First-principles data

Calculations on a substitutional tungsten impurity at the antimony site (WSb) (site 2 of 2) in trigonal GeSb4Te7 (1 in 16) with MACE-MPA-0 (machine-learned potential) (remark: doubtful: it includes the strain energy of another functional's geometry) yield a substitution energy of 1.69 eV. Calculations on Ge substituting for Cd in wurtzite CdS (P63mc) (1 in 18) with GGA-PBEsol yield a substitution energy of 1.48 eV. Calculations on a substitutional sodium impurity at the tungsten site (NaW) (site 2 of 2) in monoclinic WO3 (#14) (1 in 8) with GGA-PBEsol (remark: doubtful: the cell isn't fully relaxed) yield a substitution energy of 13.30 eV. Calculations on O substituting for C in V3C (Cmcm) (1 in 6) with HSE yield a substitution energy of -1.16 eV. Calculations on a substitutional hafnium impurity at the niobium site (HfNb) in hexagonal NiNbB (#189) (1 in 9) with SevenNet-0 (machine-learned potential) yield a substitution energy of -0.48 eV. Calculations on a substitutional osmium impurity at the ruthenium site (OsRu) in hexagonal Ru2B3 (#194) (1 in 16) with r2SCAN+SOC (remark: doubtful: it includes the strain energy of another functional's geometry) yield a substitution energy of 0.21 eV. Calculations on a substitutional gold impurity at the cobalt site (AuCo) in tetragonal SnCoLa5 (#123) (1 in 4) with PET-OMat-S (machine-learned potential) yield a substitution energy of -1.16 eV. With GGA-PBEsol, we obtain for a substitutional lithium impurity at the manganese site (LiMn) in tetragonal NiCo5Mn2 (#139) (1 in 8) (remark: doubtful: it relaxed to a cell whose proportions differ from the given one's by over 8%) a substitution energy of 0.53 eV. With HSE, we obtain for a substitutional titanium impurity at the scandium site (TiSc) in trigonal ZrSc2Ba3O9 (#164) (1 in 4) (remark: doubtful: it includes the strain energy of another functional's geometry) a substitution energy of -3.21 eV. Calculations on a substitutional arsenic impurity at the nitrogen site (AsN) (next to 1 P) in wurtzite-derived Zn2PN3 (1 in 18) with vdW-DF-C09 (remark: doubtful: it includes the strain energy of another functional's geometry) yield a substitution energy of 4.03 eV. Calculations on a substitutional nickel impurity at the palladium site (NiPd) in orthorhombic Zn2PdMg5 (#69) (1 in 4) with r²SCAN yield a substitution energy of 1.61 eV. Calculations on a substitutional lanthanum impurity at the thorium site (LaTh) in monoclinic ThSrK2Se4 (#10) (1 in 4) with r2SCAN+SOC (remark: doubtful: it includes the strain energy of another functional's geometry) yield a substitution energy of 1.27 eV. Calculations on Ga substituting for Si in Co2AlSi2 (P-3m1) (1 in 18) with LDA (remark: doubtful: it includes the strain energy of another functional's geometry) yield a substitution energy of 0.65 eV. Calculations on a substitutional nickel dopant (NiW) (12-fold site) in A15 W (1 in 32) with r²SCAN yield a substitution energy of 0.52 eV. Calculations on a substitutional sulfur impurity at the tellurium site (STe) (site 1 of 2) in tetragonal Be4SeTe3 (#115) (1 in 24) with r2SCAN+rVV10 (remark: doubtful: it includes the strain energy of another functional's geometry) yield a substitution energy of -1.22 eV. Calculations on a substitutional arsenic impurity at the selenium site (AsSe) (site 1 of 7) in triclinic Mo3TaSe7Te (#1) (1 in 14) with r2SCAN+D3(BJ)-ATM+SOC (remark: doubtful: it includes the strain energy of another functional's geometry) yield a substitution energy of 1.49 eV. Calculations on a substitutional titanium impurity at the indium site (TiIn) in monoclinic Ga3InAs2Sb2 (#5) (1 in 4) with LDA (remark: doubtful: it includes the strain energy of another functional's geometry) yield a substitution energy of 0.88 eV. Calculations on Co substituting for Pd in Zr2Pd2InSb (I-42d) (1 in 8) with r²SCAN yield a substitution energy of 1.18 eV. With PET-OMat-S (machine-learned potential), we obtain for a substitutional arsenic impurity at the tellurium site (AsTe) (site 1 of 4) in monoclinic ZrSeTe (#8) (1 in 12) (remark: doubtful: it includes the strain energy of another functional's geometry) a substitution energy of 0.99 eV. With SevenNet-l3i5 (machine-learned potential), we obtain for a substitutional germanium impurity at the antimony site (GeSb) in triclinic La3SbO3 (#2) (1 in 4) a substitution energy of 1.35 eV. Calculations on a substitutional phosphorus impurity at the nitrogen site (P(N)) in orthorhombic V3AsN (#63) (1 in 6) with GGA-PBEsol yield a substitution energy of 2.90 eV. With HSE, we obtain for a substitutional arsenic impurity at the antimony site (AsSb) in tetragonal SnGa4Sb2Se (#121) (1 in 10) a substitution energy of -0.37 eV. With SG4, we obtain for a substitutional platinum impurity at the silver site (PtAg) (14-fold site) in tetragonal Ag3PdLa4 (#123) (1 in 12) (remark: doubtful: it includes the strain energy of another functional's geometry) a substitution energy of -1.65 eV. Calculations on a substitutional zirconium impurity at the titanium site (ZrTi) in monoclinic Al3Ti (#12) (1 in 9) with r²SCAN yield a substitution energy of 0.27 eV. Calculations on a substitutional lead impurity at the aluminum site (PbAl) (site 1 of 3) in rhombohedral Al9Mg5 (#166) (1 in 36) with GGA-PBEsol yield a substitution energy of 0.53 eV. With GGA-PBEsol, we obtain for a substitutional molybdenum impurity at the ruthenium site (MoRu) (site 1 of 2) in rhombohedral Ru3LaBa4O12 (#166) (1 in 6) (remark: not the ground state) a substitution energy of -3.26 eV. Calculations on a substitutional platinum impurity at the ruthenium site (PtRu) (5-fold site) in orthorhombic Ru2LaSb2 (#67) (1 in 12) with LDA (remark: doubtful: it includes the strain energy of another functional's geometry) yield a substitution energy of -1.30 eV. Calculations on a substitutional germanium impurity at the phosphorus site (GeP) in rock salt InP (1 in 16) with AM05 (remark: doubtful: it includes the strain energy of another functional's geometry) yield a substitution energy of 0.53 eV. Calculations on a substitutional selenium impurity at the sulfur site (SeS) (site 2 of 7) in trigonal Sn3TiS7Te (#156) (1 in 21) with HSE06+D3(BJ) yield a substitution energy of 0.32 eV. Calculations on a substitutional lutetium impurity at the barium site (LuBa) (next to 12 Ba) in hexagonal SrBa3 (#187) (1 in 27) with WC (remark: doubtful: it includes the strain energy of another functional's geometry) yield a substitution energy of 0.17 eV. Calculations on Cs substituting for Ra in RaAs3 (C2/m) (1 in 8) with r2SCAN+SOC (remark: doubtful: it includes the strain energy of another functional's geometry) yield a substitution energy of 1.49 eV. Calculations on Cl substituting for N in Hf2Zr2CN (Cmmm) (1 in 4) with SevenNet-l3i5 (machine-learned potential) yield a substitution energy of 2.25 eV.